Simulation summary

Calculations on In2GaN3 [P3m1] with PET-OMAD-S (machine-learned potential) yield an E_f of -0.15 eV/atom.